Computed values

MoSn2 (P6222, hexagonal), (10-10) face, outermost layer a half layer of Mo2Sn4, subsurface Sn / r2SCAN / displacement of surface molybdenum atoms away from the middle of the slab: -0.19 angstrom
SrCaSiO4 (P21/m, monoclinic), (0 0 1) face, outermost layer Sr, subsurface O / r2SCAN / displacement of surface strontium atoms away from the middle of the slab: -0.27 angstrom
CaGe2VO7 (C2, monoclinic), (0 0 1) face, outermost layer O, subsurface O and CaV, from the bulk band edges / r2SCAN+U / electron affinity χ: 4.49 eV
Sc2GeSe4 (Fd-3m, cubic), Eu on the Sc site / r2SCAN+rVV10 with HSE06 band edges / (0/1-) level relative to the valence band maximum: 0.19 eV / (0/1-) level's depth below the conduction band minimum: 1.06 eV
AgBi3O6 (P2/m, monoclinic), (1 0 -1) face, outermost layer a half layer of Bi, subsurface 2 O, from the bulk band edges / HSE06 / electron affinity χ: 4.52 eV
BaSi2O4(OH)2·2H2O (P21/c, monoclinic), (0 0 1) face, outermost layer H (out of O3H), subsurface O (out of SiOH), H, SiH (out of SiOH), H, 3 O (out of O3H) and BaO / r2SCAN / energy of occupied surface states above the valence band maximum: 0.51 eV / energy separation of unfilled surface states below the conduction-band bottom: 0.42 eV / mean in-plane tensile surface stress: -0.1 N/m
ZrS3 (Cmcm, orthorhombic), P on the S site, site 8g at 0.2 0.91 0.25 / r2SCAN+rVV10 with HSE06 band edges / emission FWHM at room temperature for hole capture in charge state -1: 0.27 eV
Li3TaO4 (P2/c, monoclinic), (1 1 -1) face, outermost layer Li2O, subsurface LiO, 2 O, LiTa, 2 O, Ta and LiO / r2SCAN / E_surf: 0.80 J/m^2
stannite Cu2ZnGeS4 (I-42m, tetragonal), F on the S site, in the growth that favours it most / r2SCAN with HSE06 band edges / midgap formation energy: 1.58 eV
La2Zn2O5 (Pnma, orthorhombic), (0 1 0) face, outermost layer O, subsurface La, from the bulk band edges / HSE06 / valence band maximum below the vacuum level: 3.89 eV
MoTeO6 (R-3, rhombohedral), Mo-site vacancy / r2SCAN with HSE06 band edges / number of unpaired electrons per defect of charge +4: 2 / number of unpaired electrons per defect of charge +2: 0.00 / number of unpaired electrons per defect of charge +1: 1
bixbyite In2O3 (Ia-3), P on In's site, site 24d at 0.28 0 0.25 / r2SCAN with HSE06 band edges (remark: further charges may be stable) / (2+/1+) level relative to the valence band maximum: 2.50 eV / (2+/1+) level's depth below the conduction band minimum: 0.10 eV / (1+/0) level's depth below the conduction band minimum: 0.03 eV
stannite Cu2BeSnS4, Al on the Sn site / r2SCAN with HSE06 band edges / (0/1-) level relative to the valence band maximum: 0.08 eV / (0/1-) level's depth below the conduction band minimum: 1.07 eV
c-Si, Ge–In defect pair (Ge_Si–In_Si) / HSE06 / M_tot (q = -1): 0 Bohr magnetons
SrCa3Te4 (Cmmm), F on Te's site, site 4h at 0.26 0 0.5, in the growth that favours it most / r2SCAN+rVV10 with HSE06 band edges / formation energy in the +1 charge state with the Fermi level at the valence band maximum: -0.80 eV / formation energy in the 0 charge state with the Fermi level at the valence band maximum: 1.47 eV
HfO2 (Pca21, orthorhombic), Mg–Sr defect pair (Mg_Hf–Sr_Hf) / HSE06 / binding energy for Fermi energy at mid-gap (positive if bound): -0.56 eV / binding energy for Fermi energy at the conduction band edge (positive if bound): -0.56 eV